DFT results

MgCd3S4 (space group P-43m), -2.4% biaxial strain in the (001) plane / DFT (r2SCAN) / strain energy E_s: 4.554 meV atom⁻¹ / ⟨σ_∥⟩ (tension positive): -1.264 GPa
CsHgInCl6 (space group P312) / MS-B86bl (remark: doubtful) / hole conductivity effective mass (directional harmonic mean): 5.694 m0
K2Na2HgAs2 (space group R-3m) / hybrid DFT (HSE06) (remark: without LO-TO splitting) / highest phonon wavenumber at q = 0 (without LO–TO splitting): 236 cm⁻¹
tetragonal KPt₂P₂ (space group I4/mmm) / DFT (PBEsol) / enthalpy of formation: -0.47 eV per atom
hexagonal RuCu₃ (space group P6̄m2) / vdW-DF-C09 / V/N: 12.1 Å³/atom
orthorhombic IrGa₂ (space group Immm) / r²SCAN-L / enthalpy of formation: -0.34 eV per atom
orthorhombic YGe₃ (space group Cmcm), +2.4% biaxial strain in the (010) plane, other dimensions held / MACE-MPA-0 (machine-learned potential) / strain energy E_s: 12.22 meV atom⁻¹ / ⟨σ_∥⟩ (tension positive): 3.679 GPa
TaNb3S8 (space group R3m) / HSE06+D3(BJ) / calculated band gap E_g: 0.00 eV